DFT (r2SCAN) predicts that In_P near the interface of pseudomorphic In0.5Ga0.5As on InP(001) (8.1 Å into the InP from interface 1, at a site bonded to 4 In) (remark: one site in one model; not converged with the cell's size; the same calculation in HSE06 missed its lab check) has a disproportionation energy U_eff for 2 D^q → D^(q+1) + D^(q−1), q = +1 of 0.26 eV.
HSE06 on r²SCAN+rVV10 geometries gives a bilayer of WSiGeN4 (N-Ge-N-W-N-Si-N from the bottom) on MoSi2N4 in AbBcBbA CbBaBbC stacking (sites lettered from the bottom, anions in capitals, strained to a common lattice) (remark: not checked against measurements) a valence band maximum at the Γ point with respect to the top-surface vacuum level of -5.217 eV, a layer-resolved VBM weight (layer 1, numbered bottom to top) of 94 %, a layer-resolved VBM weight (layer 2, numbered bottom to top) of 6 %, an E_CBM at K w.r.t. the vacuum above the top surface of -3.072 eV, a contribution of layer 1 from the bottom to the conduction band minimum of 100 % and a contribution of layer 2 from the bottom to the conduction band minimum of 0.00 %.
r²SCAN ΔSCF predicts that the (O_{i} + Hf_{Al}) complex in sapphire (aluminium oxide) (charge -1, atom: O with 3 Al at 1.87 to 2.01 Å, 1 Hf at 1.98 Å and 4 O at 2.14 to 2.42 Å, part of the defect) (remark: such values missed their lab check) has a ΔBE(O 1s) vs. defect-free bulk of -1.86 eV, an initial-state term of ΔEB(O 1s) (defective minus perfect crystal) of -1.56 eV and a core-hole screening component of the oxygen 1s XPS chemical shift vs. the defect-free crystal of -0.30 eV.
PBE0-D3(BJ) on r²SCAN+rVV10 geometries predicts that the reaction Al-O + NH3 → Al-NH2 + H-O of one molecule with one Al-O bond in non-crystalline LaAlO3 (at one 1.81 Å bond picked as typical, with the attacked Al bonded to 4 O, and the leaving O to 2 Al and 2 La at angles of 94°, 97° and 158° to the bond) (remark: barely checked against measurements; a learned potential made the glass; other bonds change too; probably about 0.2 eV too low, to judge by coupled cluster on molecules; the search is unsure in glasses with a metal; the attacked bond doesn't fully break) has a transition state energy ETS (referenced to the free gas and pristine glass) of 1.89 eV.
r²SCAN molecular dynamics gives one impact of a neutral 50 eV Ar atom on α-quartz SiO2(0001) (9.7 geminal silanols per nm²) with 9.7 OH per nm² replaced by Cl (incident along the normal, aimed at a point 0.1 Å from the highest Si atom, on a line that passes 1.31 Å from Cl 1.5 Å above the top and 0.10 Å from Si at the top, slab at 0 K) (remark: not checked against measurements; one trajectory, not a mean) a post-relaxation number of broken bonds between the remaining slab atoms of 4 and a number of bonds newly made in the slab between the atoms left, after relaxation of 6.
G0W0@ωB97X-D3(BJ)//ωB97X-D3(BJ) predicts that gaseous InMe3(C2H4) (name: (ethylene)trimethylindium) has an ionisation energy of occupied level 1, counted from the highest, degenerate levels grouped of 8.9 eV.
rev-vdW-DF2 gives SiH2I2* dissociation into SiHI2* and H* on Si-terminated TaSi2(10-12) with 7.9 preadsorbed Br atoms per nm² (1.53 nm² cell) (remark: this method missed its lab check on clean surfaces' barriers; the surface itself rearranges; the layer has a lower arrangement that the search missed; the layer rearranges into a higher form than its reference, and a lower one may exist; may include a further rebuilding of the surface; the barrier may be far too high, as the top wasn't joined to the reactant; no saddle, as the path falls straight to the products) a ΔE from the separately adsorbed products to the top of the proposed path of 1.57 eV.
r²SCAN+rVV10//rev-vdW-DF2 gives the dissociation of adsorbed SiCl4 into adsorbed SiCl3 and Cl on CO-precovered Ni/Si-terminated NiSi(111) (6.9 CO/nm²) (1.16 nm² cell) (remark: the same calculation in rev-vdW-DF2 missed its lab check on clean surfaces' barriers; the surface itself rearranges) an activation energy from the adsorbed reactant of 1.83 eV, an energy of the activated complex relative to the reactant in the gas phase of 1.27 eV and a TS energy shift, covered minus clean surface, gas-referenced of 1.10 eV.
r²SCAN+rVV10 predicts that the etch step (*Si)(*SiH)2Si• + F2(g) → (*Si)(*SiH)2SiF + F(g) (the dangling bond taking F from F2) on Si(110), with one H on each top Si atom (1.25 nm² cell) (remark: its k-points omit Γ, so the gap may be too wide) has an energy of the highest occupied state of the initial slab, referenced to vacuum of -5.07 eV and an E_LUMO − E_vac of the slab before reaction of -3.87 eV.
HSE06//r²SCAN+rVV10 gives a lone Na adatom on an octahedrally coordinated (1T) SnS2 monolayer (remark: the same calculation in r2SCAN+rVV10 missed its lab check on barriers; the program warned about an electronic state; may depend on the cell and k-mesh) an adatom migration barrier for hopping in the most favourable direction of 0.112 eV.
RPBE-D3//r²SCAN+rVV10 predicts that acetylacetone (enol) adsorbed on bare tetragonal SrTiO3(001), TiO2-ended (coverage 0.83 per nm², reacted: split into C5H7O2 (on Ti) and H (on O), 1 O-H bond opened) (remark: the real surface's reconstruction is left out; other products may be lower) has a reactive adsorption energy from the gas (negative if exothermic) of -2.07 eV.
a mean-field microkinetic model on optB88-vdW//rev-vdW-DF2 (worse than guessing on published processes) predicts that thermal ALD of MoSi2 on Mo/Si-terminated tetragonal MoSi2(110) from MoI4, then Si2Cl6, then H2 (doses: 10 Pa for 2 s then 100 Pa for 10 s then 100 Pa for 10 s, with 5 s purges) (remark: this model missed its lab check; growth from the precursor alone may be false; some by-products' volatility is assumed; self-limited growth) has a net areal density of Mo atoms added per cycle at 200 °C of 0.74 atoms/nm², a net areal density of Si atoms added per cycle at 200 °C of 1.5 atoms/nm², a net areal density of Mo atoms added per cycle at 300 °C of 2.5 atoms/nm², a net areal density of Si atoms added per cycle at 300 °C of 5.0 atoms/nm², a net areal density of Mo atoms added per cycle at 400 °C of 6.4 atoms/nm² and a net areal density of Si atoms added per cycle at 400 °C of 13 atoms/nm².
ωB97M-V//r²SCAN+rVV10 predicts that the etch step *HfF5 + HF(g) → *HfF5-F + H (on 1 O) (HF splitting its H-F bond) on amorphous-phase HfO2, θ(F) = 6.7 nm⁻² (at a site where one Hf atom starts bonded to F at 1.89, F at 2.06, F at 2.09, F at 2.15, F at 2.16, O at 1.96 Å, 1.19 nm² cell) (remark: not checked against measurements; one patch of a glass that a learned potential made; one site of one small amorphous model; the surface is metastable, as it has a lower form) has an adsorption energy E_ads prior to reaction, with negative values for exothermic adsorption of -0.51 eV and a reaction energy from the separated reactants to the product of -0.58 eV.
ωB97X-D3(BJ) predicts that gaseous RhH(CH3O)(acac)(cod) (acac: acetylacetonate, cod: 1,5-cyclooctadiene) (remark: a species has a lower, rearranged form) has an electric dipole moment of 4.06 D.
DFT (r2SCAN) predicts that Au migration by the interstitial mechanism in RuSi (Pm-3m) has a magnetic moment of Au at the transition state of 0 μ_B, a relaxation volume ΔV_rel at the transition state of 34.6 Å^3, a minimum Au-Si distance at the transition state of 2.24 Å and a minimum Au-Ru distance at the transition state of 2.47 Å.
HSE06-D3(BJ)//r²SCAN+rVV10 predicts that the reaction Pb(NH3)* + NH3(g) → Pb(NH3)2* at a top Pb atom (originally bonded to 7 F) on β-PbF2(111) (1.35 nm² cell) (remark: not checked against measurements; a state may be metastable) has a reaction energy of ligand uptake of -0.33 eV.
PBE0-D3(BJ)//ωB97X-D3(BJ) predicts that the gas-phase dissociative electron attachment e⁻ + Y(iPr)Cl2 → Y(iPr)Cl⁻ (rearranged) + Cl (remark: not checked against measurements) has a thermochemical onset at 0 K of 4.42 eV.
PBEsol + harmonic transition-state theory on rescaled r²SCAN geometries and vibrations gives helium diffusing interstitially in ruthenium oxide (P4_2/mnm) (in the slowest direction, within the (001) plane) (remark: not checked against measurements; run without spin, though r2SCAN would give the crystal moments; rough, as the barrier is comparable to kT) a log₁₀ D (D in m²/s) at 100 °C of -27.2, a log₁₀ D (D in m²/s) at 400 °C of -18.0, a log₁₀ D (D in m²/s) at 800 °C of -13.8, an Arrhenius activation energy Ea of diffusion at 400 °C of 1.52 eV and a log10 D0 (D0 in m²/s, T = 400 °C) of -6.7.
hybrid DFT (HSE06) gives the (Zr_{Y} + F_{O}) complex in cubic yttrium(III) oxide (Ia-3) (charge +1, spin 1/2, on the Y site with 6 O at a mean 2.28 Å, about C1 symmetry, nucleus: Zr with 5 O at 2.06 to 2.25 Å, part of the defect and with the most spin) (remark: hardly checked against measurements for such a metal; much of the isotropic part may be the PAW potential's error; the isotropic part is numerically unsure by about 3 MHz; the orbital term is left out, and may be large; the isotropic part lacks core polarization) a smallest-magnitude principal value of the ⁹¹Zr hyperfine tensor of -186 MHz, a ⁹¹Zr principal hyperfine coupling constant of intermediate magnitude of -195 MHz and a largest-magnitude principal value of the ⁹¹Zr hyperfine tensor of -215 MHz.
harmonic transition-state theory on r²SCAN+rVV10//rev-vdW-DF2 gives Ru(C6H6)* dissociation to Ru* + C6H6* over Al/Ru-terminated RuAl(110) (remark: the same calculation in rev-vdW-DF2 missed its lab check on barriers; the slab's lower magnetic state isn't used) a lg(k_fwd/s⁻¹) at 200 °C of 1.7, a lg(k_fwd/s⁻¹) at 300 °C of 3.4, a lg(k_fwd/s⁻¹) at 400 °C of 4.7 and a log10 of the reverse rate coefficient in s⁻¹ per surface site at 300 °C, for unit coverages of the reacting species of 8.1.
r²SCAN+rVV10 gives a surface O atom (bonded to 2 Ga, and to Al of the adsorbate; level with the adsorbate-free surface's top heavy atom) beside reacted AlCl3 (split into AlCl2 (on Ga and O) and Cl (on Ga)) on bare (010) β-Ga2O3 (coverage 0.73 per nm²) (remark: the surface is metastable, as it has a lower form; other products may be lower) a shortest O–Ga bond length of 1.90 Å, a maximum bond distance r_max(O–Ga) of 1.93 Å and a distance from surface O to the bonded Al atom of the adsorbate of 1.75 Å.
RPBE on rescaled r²SCAN geometries predicts that P trapped at a vacancy of Ti in TiAlN2 (I41/amd) (P next to 3 N, one Al atom moved from its own site to a site of Ti, including the vacancy's formation, P taken from P2 gas, removed Ti referred to the pure element) (remark: not checked against measurements) has an energy of solution ΔE_sol (ZPE not included) of 4.99 eV and an energy of solution corrected for zero-point vibrations using r2SCAN frequencies of 5.04 eV.
ωB97X-D3(BJ) predicts that the product complex (PC) for the ligand exchange WH2Cl4(g) + AlH3(g) → WH3Cl3(g) + AlH2Cl(g) (singlet) has a ΔS with respect to the free reactants at 298 K and 1 bar of -143.0 J/(mol K), a length of the additional W-Al bond between the two reactants of 2.95 Å, a W–Al Mayer BO (additional inter-reactant bond) of 0.28, a length of the additional W-H bond between the two reactants of 1.75 Å, a W–H Mayer BO (additional inter-reactant bond) of 0.58 and a length of the additional Cl-Al bond between the two reactants of 2.18 Å.
DFT-LDA gives a bilayer of HfSSe (Se-Hf-S from the bottom) on HfSSe (S-Hf-Se from the bottom) in AbC BcA stacking (sites lettered from the bottom, anions in capitals) (remark: not checked against measurements) a VBM relative to the vacuum level above of -5.731 eV and a conduction-band minimum (CBM) measured from the upper-surface vacuum level of -5.360 eV.
r²SCAN ΔSCF on HSE06+D3(BJ) geometries predicts that a W atom (bonded to 1 H at 2.05 Å and 5 Se at 2.50 to 2.53 Å; bonded to the added H; 3.1 Å into the monolayer WSe2 from the other interface) at a Se vacancy with added 2 H (charge +2; 1.3 Å into the monolayer WSe2 from the interface) in a stack of non-crystalline HfO2 on top of a single WSe2 monolayer (remark: atoms' shifts narrowly missed their lab check; one small model of the interface) has a W 4f binding-energy shift relative to the defect-free monolayer WSe2 mean line of 0.68 eV.
PBEsol ΔSCF on r²SCAN+rVV10 geometries predicts that a surface Ge atom (bonded to 3 Ge, and to Cl of the adsorbate; 0.6 Å below the adsorbate-free surface's top heavy atom) beside intact adsorbed BCl3 on clean Ge(100)-p(2×2) surface with asymmetric dimers (coverage 0.78 per nm²) (remark: its lab check passed, but had no case like this; partly dissociated, with a bond stretched by over 18%; a 3p hole stands in for the 3d one; at best metastable, as a reacted form is lower) has a BE(Ge 3d5/2) relative to E_vac of the surface prior to adsorption (single-line experimental calibration) of 34.12 eV and a Ge 3d5/2 CLS relative to the substrate component of 0.29 eV.
r²SCAN+rVV10 gives the band of the Si-O stretch of OH bonded to Si (mixed with the bend of OH bonded to Si; motion of the slab's own bonds; the lower in wavenumber of 2 such; 3 modes per cell) at the reacting site before the step O-H* + SiMe3(NMe2) → O-SiMe3* + HNMe2 on Si0.5Ge0.5(100), with OH on each dimer's Si and H on its Ge, on alternate sides of the row (1.2 nm² cell) (remark: one random arrangement of the alloy) an ω_harm (intensity-weighted mean) of 806 1/cm.
r²SCAN on HSE06 geometries gives the (P_{N} + Li_{Ga}) complex in wurtzite gallium mononitride (P6_3mc) (charge -1, spin 1/2, about C3v symmetry, nucleus: N with 4 Ga at 1.95 to 1.96 Å, 3.4 Å from the atom with the most spin, mean of 3 alike) a ¹⁴N quadrupole coupling constant e²qQ/h of 0.26 MHz and a Voronoi atomic spin population ρ of 0.034 electrons.
DFT (PBEsol) gives interstitial N next to a vacancy of Sc in Al2Sc (Fd-3m) (remark: not checked against measurements; only metastable, as the same atoms are lower as a pair) a formation energy relative to the most stable N site in the extreme Al-rich limit, where a native defect has zero formation energy of 1.37 eV, a formation energy relative to the most stable N site in the extreme Sc-rich limit, where a native defect has zero formation energy of 3.28 eV and a formation energy relative to the most stable N site, at the midpoint of the chemical potential range of 2.33 eV.
optB88-vdW on rev-vdW-DF2 geometries predicts that an ordered monolayer of the carboxylic acid C12H22O2 (R-COOH → RCOO* + ½ H2, R = undec-10-enyl) on bare Ag(111) (remark: not checked against measurements; a small difference, which magnifies errors) has a reaction energy ΔEr per molecule inserted into the monolayer (from 3.97 to 4.63 molecules/nm², negative if downhill) of -1.3 eV and a reaction energy ΔEr per molecule inserted into the monolayer (from 4.63 to 5.56 molecules/nm², negative if downhill) of -2.2 eV.
hybrid DFT (HSE06) gives HfO2 in the tetragonal P42/nmc structure with Al replacing 3.12% of the cations and H replacing 1.56% of the anions (stress-free, one quasi-random Hf31AlO63H cell) (remark: not checked against measurements; the tetragonal cell is distorted, and is tetragonal only on average) a mean optical dielectric constant of 4.37.
DFT (PBEsol) predicts that the band of the antisymmetric Mo-C stretch of C bonded to Mo and O (3 modes per cell) at the reacting site after the step Mo(CO)6 → Mo(CO)5* + CO* on pristine Cu(111) (0.9 nm² cell) (remark: not checked against measurements; the product may have lower forms) has an infrared intensity I⊥ (per cell, field perpendicular to the surface plane) of 0.0 km/mol.